orthorhombic NbPtSi (Pnma); r2SCAN+SOC; density of states within about 0.4 eV of the Fermi level 0.527 states/eV per atom
Hf4AlGe7 (C2); MS-PBEl; density of states within about 0.4 eV of the Fermi level 0.228 states/eV per atom
cubic Mn2SiW (Fm-3m), Ta_W defect, sublattice concentration 1/8; r2SCAN+SOC; density of states within about 0.4 eV of the Fermi level 0.521 states/eV per atom
Li2SrAg2P2 (R-3m), S substituting for P, 1 in 8; MS-B86bl; density of states within about 0.4 eV of the Fermi level 0.142 states/eV per atom